Calculated properties

Within r2SCAN+rVV10, the reaction H2Se(g) → SeH* + H* (dissociative adsorption) at the two atoms of one dimer (bare Si and bare Si) on Cl-terminated Si(001)-(2×1) except at the reaction site (2.36 nm² cell) is found to have a r(Se-Si), bond formed, in the product geometry of 2.28 Å and a r(H-Si), bond formed, in the product geometry of 1.49 Å.